DFT results

## B<sub>4</sub>BrClLa<sub>2</sub>O<sub>8</sub> (P1)
r²SCAN results
ΔH<sub>mix</sub> relative to LaB<sub>2</sub>O<sub>4</sub>Cl (P-1) and LaB<sub>2</sub>O<sub>4</sub>Br (P-1): 1.287 meV/atom